Computed values

[DFT-PBEsol] LiSr₂AgO₄ in P4/mmm, No. 123 (remark: doubtful): mean clamped-ion dielectric constant = 4.826, average lattice thermal conductivity at 300 K = 5.216 W/(m·K), lattice thermal conductivity perpendicular to the c axis at 300 K = 5.008 W/(m·K), lattice thermal conductivity parallel to c (300 K) = 5.633 W/(m·K), lattice thermal conductivity (κxx + κyy + κzz)/3 at 300 K with one isotope per element = 5.266 W/(m·K), directionally averaged long-wavelength refractive index = 2.197
[DFT-PBEsol] Rb2AuBi in Cmcm (remark: doubtful): mean clamped-ion dielectric constant = 8.562, directionally averaged long-wavelength refractive index = 2.926
[HLE16] Na₂GeBr₂Cl₂ in Cmmm, No. 65, under uniaxial strain of +3% in the [010] direction, other dimensions fixed (remark: doubtful): mean clamped-ion dielectric constant = 2.900, directionally averaged long-wavelength refractive index = 1.703
[DFT-PBEsol] Rb₃NbSeTe₃ in R3m, No. 160, (0001) biaxial strain, ε∥ = +2.4%, ε⊥ = 0 (remark: doubtful): mean clamped-ion dielectric constant = 4.905, directionally averaged long-wavelength refractive index = 2.215
[DFT-PBEsol] Au₃NbSe₃Te in R3m, No. 160 (remark: doubtful): mean clamped-ion dielectric constant = 9.568, directionally averaged long-wavelength refractive index = 3.093
[r2SCAN+D3(BJ)-ATM] CuAl₃P₂Se₂ in P4̄m2, No. 115, biaxial ε∥ = +2%, (001) plane (remark: doubtful): mean clamped-ion dielectric constant = 7.198, directionally averaged long-wavelength refractive index = 2.683
[DFT-r2SCAN] potassium tantalate in Pm3̄m, No. 221, optimized from Pm-3m input geometry: mean clamped-ion dielectric constant = 4.909, directionally averaged long-wavelength refractive index = 2.216, extraordinary minus ordinary refractive index = 0.000 [measured: electronic permittivity 4.592, refractive index 2.24 (cubic, single crystal, at 623 nm)]
[DFT-PBEsol] CaNbNO₂ in P4mm, No. 99: mean clamped-ion dielectric constant = 5.349, directionally averaged long-wavelength refractive index = 2.313, extraordinary minus ordinary refractive index = 0.099
[r2SCAN+D3(BJ)] ordered CaAl₀.₅Ga₀.₅TaO₅ in C2, No. 5: mean clamped-ion dielectric constant = 3.775, directionally averaged long-wavelength refractive index = 1.943
[DFT-r2SCAN] Zn2Cd3S3Se2 in R3m (remark: doubtful): mean clamped-ion dielectric constant = 6.001, directionally averaged long-wavelength refractive index = 2.450
[DFT-r2SCAN] Cs₂Rb₂AuI₂Br in Cmmm, No. 65: mean clamped-ion dielectric constant = 2.765, directionally averaged long-wavelength refractive index = 1.663
[DFT-r2SCAN] K₂Na₂HfTe₄ in C222, No. 21: mean clamped-ion dielectric constant = 3.747, directionally averaged long-wavelength refractive index = 1.936
[DFT-PBEsol] In₅ScN₆ in P31m, No. 157 (remark: doubtful): mean clamped-ion dielectric constant = 7.935, average lattice thermal conductivity at 300 K = 48.76 W/(m·K), lattice thermal conductivity perpendicular to the c axis at 300 K = 45.23 W/(m·K), lattice thermal conductivity parallel to c (300 K) = 55.79 W/(m·K), lattice thermal conductivity (κxx + κyy + κzz)/3 at 300 K with one isotope per element = 49.02 W/(m·K), directionally averaged long-wavelength refractive index = 2.817
[DFT-PBEsol] SrInGeH in P3m1, No. 156 (remark: doubtful): mean clamped-ion dielectric constant = 17.29, directionally averaged long-wavelength refractive index = 4.159
[DFT-PBEsol] Sr2Cu3AgTe4 in C222 (remark: doubtful): mean clamped-ion dielectric constant = 13.13, directionally averaged long-wavelength refractive index = 3.624
[DFT-r2SCAN] LiNa₂AgI₄ in I4̄2m, No. 121: mean clamped-ion dielectric constant = 3.035, directionally averaged long-wavelength refractive index = 1.742, extraordinary minus ordinary refractive index = -0.029
[DFT-PBEsol] La₂H₂Te₂SeS in Pm, No. 6: mean clamped-ion dielectric constant = 7.479, directionally averaged long-wavelength refractive index = 2.735
[DFT-r2SCAN] SrPtO₃ in P6₃22, No. 182: mean clamped-ion dielectric constant = 4.307, directionally averaged long-wavelength refractive index = 2.075, extraordinary minus ordinary refractive index = 0.580
[DFT-PBEsol] Rb3ClBr2 in Immm: mean clamped-ion dielectric constant = 2.526, directionally averaged long-wavelength refractive index = 1.589
[DFT (LDA)] CaMgSeS in Amm2, No. 38: mean clamped-ion dielectric constant = 5.472, directionally averaged long-wavelength refractive index = 2.339
[DFT-r2SCAN] SrCaZnTe₃ in Cmcm, No. 63: mean clamped-ion dielectric constant = 6.388, directionally averaged long-wavelength refractive index = 2.527
[DFT-PBEsol] Ca4Mg2Sb3As in Cm (remark: doubtful): mean clamped-ion dielectric constant = 10.53, directionally averaged long-wavelength refractive index = 3.245
[DFT-PBEsol] SrS2 in C2/c (remark: doubtful): mean clamped-ion dielectric constant = 6.149, directionally averaged long-wavelength refractive index = 2.480
[DFT-r2SCAN] Na₂CdGeSe₃S in Cm, No. 8: mean clamped-ion dielectric constant = 5.596, directionally averaged long-wavelength refractive index = 2.366